AlH₃(N(CH₃)₃) on the Cl-covered Ru(0001) surface (5.9 Cl nm⁻²), periodic surface cell of 1.02 square nanometres / rev-vdW-DF2 (remark: this method missed its lab check on clean surfaces; it may split as it lands) / change in adsorption energy from the clean surface (positive if weaker) 0.68 eV